DFT results

Task: estimate the DFT-HSE06 result for SrAu₂PdGe (Imm2, #44).
Answer: calculated band gap 0.0 eV

Task: estimate the DFT-r2SCAN result for Ti₃ReAu₂ (P4/mmm, #123) (remark: without LO-TO splitting).
Answer: highest zone-center phonon frequency 301 cm⁻¹

Q: What does OFR2 give for Ti₃MoIr₂ (Cmmm, #65)?
A: The formation energy is -0.8 eV per atom.

Task: estimate the mBEEF result for Cu₂HgSnSeSTe₂ (P1, #1) (remark: doubtful: it includes the strain energy of another functional's geometry).
Answer: formation energy -0.2 eV per atom

Task: estimate the DFT-HSE06 result for NaPt₂Se₃ (R3̄m, #166).
Answer: elastic Debye temperature 159.4 K

Q: What does DFT-r2SCAN give for RbBrF₂ (R3̄m, #166) (-2.25% biaxial strain in the (0001) plane, other dimensions held)?
A: The mean distance to the nearest neighbour is 2.173 Å, the shortest distance from Rb to its first shell of neighbours is 2.775 Å and the longest distance from Rb to its first shell of neighbours is 2.775 Å.

Q: What does DFT-HSE06 give for CdGaSbS (R3m, #160) (-1.6% biaxial strain in the (11-20) plane)?
A: The volume is 27 Å³ per atom.

Task: estimate the WC result for zinc blende BeS (F4̄3m, #216) (+2% biaxial strain in the (110) plane).
Answer: energy relative to the unstrained cell 7.169 meV/atom and mean in-plane stress, positive in tension 4.151 GPa

Task: estimate the DFT-r2SCAN result for Ba₂CaAl₂As₄ (C2/m, #12).
Answer: calculated band gap 0.6 eV

Q: What does PET-OMAD-S (machine-learned potential) give for Nb₆Mo₃W (Amm2, #38)?
A: The transverse speed of sound in a polycrystal is 2.303 km/s and the elastic Debye temperature is 303.0 K.

Q: What does r2SCAN+SOC give for Nb4Mo3Pt (Pmmm)?
A: The density of states within about 0.2 eV of the Fermi level is 0.644 states/eV per atom.

Task: estimate the DFT-r2SCAN result for TaNbC₂ (I4₁/amd, #141).
Answer: calculated band gap 0.0 eV

Q: What does r2SCAN+rVV10 give for TaPt (Amm2)?
A: The density of states within about 0.2 eV of the Fermi level is 0.739 states/eV per atom.

Task: estimate the HSEsol result for Al2BP2As (P3m1) (-1% biaxial strain in the (10-10) plane).
Answer: calculated band gap 1.6 eV

Q: What does DFT-r2SCAN give for BaPdAu₂ (R3̄m, #166)?
A: The calculated band gap is 0.0 eV.

Task: estimate the DFT-r2SCAN result for Cd₂Sn₂BiAs₃ (C2, #5).
Answer: volume 31 Å³ per atom